Computed values

Compound, System, Method, Remark, Result
amorphous Al2O3 with 7.2 OH per nm², "C atom (bonded to 3 H and Al; one of 3 alike) of intact adsorbed AlMe3, coverage 0.90 per nm²", HSE06 ΔSCF on r²SCAN+rVV10 geometries, "not checked against measurements; one small patch, and a learned potential made the glass; the surface is metastable, as it has a lower form; at best metastable, as a reacted form is lower; a bond of the surface opens", C 1s XPS chemical shift vs. gas-phase Al(CH3)3 (its C bonded to 3 H and Al) -1.59 eV
bare Mo(110) surface, "C atom (in CH3; bonded to 3 H, and to 3 Mo of the surface) of the adsorbed product of the step Pt(MeCp)Me3 → Pt(MeCp)Me2* + Me*, 0.89 nm⁻² coverage", r²SCAN ΔSCF on r²SCAN+rVV10 geometries, not checked against measurements; the product may have lower forms, "core-level C 1s binding-energy shift (relative to C bonded to 3 H and C in gaseous Pt(MeCp)Me3, after adding the adsorbate-free surface's work function) -2.06 eV; initial-state part of the C 1s shift (relative to C bonded to 3 H and C in gaseous Pt(MeCp)Me3, after adding the adsorbate-free surface's work function) 1.31 eV; final-state (screening) part of the C 1s shift (relative to C bonded to 3 H and C in gaseous Pt(MeCp)Me3, after adding the adsorbate-free surface's work function) -3.37 eV"